DFT results

rutile titanium(IV) oxide in P42/mnm, tetragonal, Rh_{Ti} defect, charge state +1, S = 1, approximately Cs symmetry by PBEsol on HSE06 geometries => integrated spin density summed over all O sites 1.06 electrons, integrated spin density summed over all Rh sites 0.92 electrons, integrated spin density summed over all Ti sites 0.01 electrons